r2SCAN on r2SCAN+rVV10 geometries run on 2H-WS2 (P63/mmc) with 12.5% of the W atoms replaced by Ta (2.3×10²¹ cm⁻³), bulk layered compound, periodic impurities in the neutral charge state, lattice vectors from r2SCAN+rVV10 before doping, SOC off (remark: not checked against measurements) finished: Fermi level below the valence band edge (undoped host with as many holes in jellium) = 0.725 eV
DFT-PBEsol run on gallium(III) nitride, hydrogen interstitial, in the lowest-energy configuration along its migration path (remark: a rival form or path lies close; not checked against measurements) finished: lowest principal value of the elastic dipole (positive if it expands the crystal) (charge +1, Fermi level at the valence band top) = 8.2 eV, middle principal value of the elastic dipole (positive if it expands the crystal) (charge +1, Fermi level at the valence band top) = 8.2 eV, highest principal value of the elastic dipole (positive if it expands the crystal) (charge +1, Fermi level at the valence band top) = 9.2 eV
optB88-vdW//rev-vdW-DF2 run on Sc(Me-amd)3 adsorbed on Al/Sc-terminated Al3Sc(111), Me-amd: N,N'-dimethylacetamidinate (remark: the same calculation in rev-vdW-DF2 missed its lab check on binding energies) finished: harmonic free energy of adsorption at 10 Pa (200 °C) = -0.88 eV, harmonic free energy of adsorption at 10 Pa (300 °C) = -0.49 eV, harmonic free energy of adsorption at 10 Pa (400 °C) = -0.11 eV
r2SCAN-D4//ωB97X-D3(BJ) run on reaction S(O)H2(g) → S(O)H(g) + H(g) (remark: not checked against measurements) finished: bond dissociation energy at 0 K = 2.30 eV